Simulation summary

1. Sc₃Au₉Zn₂ [Immm]: r²SCAN unscreened free-electron (Drude) plasma energy 4.20 eV, minimum unscreened plasma energy over polarizations 3.70 eV, lowest plasmon energy 11.04 eV, plasmonic quality factor −ε1/ε2 at 633 nm 0.62, solar absorptance of an opaque sample 34 %, light transmittance τv of a 10 nm layer 34 %
2. CaMg3Zn3 [P63/m]: r²SCAN L* value 91, color coordinate a* 0.00, CIE 1976 b* coordinate 1, CIELAB chroma C* 1
3. Cs₃K₃MgF₈ [R3̄m]: r²SCAN E_f -3.1 eV atom⁻¹
4. Cs2CeSc2Se6 [C2/m]: HSE06 computed band gap 2.0 eV
5. Sr₆YCr(BO₃)₆ [R3̄]: r²SCAN+U chromium site moment 2.45 μB
6. orthorhombic zinc metasilicate pyroxene: r²SCAN first-order pressure coefficient of the electronic gap 20.6 meV/GPa, computed dE_g/d ln V -1.30 eV, computed direct-gap volume deformation potential aV -1.31 eV, bulk modulus 62.9 GPa [experimental value: ZnSiO3 (ilmenite): bulk modulus = 216 GPa (K' assumed 4, static compression XRD)]
7. YIr₂PdB [P4/mmm]: r²SCAN number of 4d electrons per yttrium atom in filled states 2.0, centre of gravity of the occupied Y 4d states with respect to the Fermi energy -3.26 eV, number of 5d electrons per iridium atom in filled states 8.0, centre of gravity of the occupied Ir 5d states with respect to the Fermi energy -2.96 eV, number of 4d electrons per palladium atom in filled states 9.2, centre of gravity of the occupied Pd 4d states with respect to the Fermi energy -3.71 eV
8. PbMgCdF₆ [P3̄1c]: r²SCAN electron effective mass in the ab plane 0.65 m0, electron mass parallel to the c-axis 0.80 m0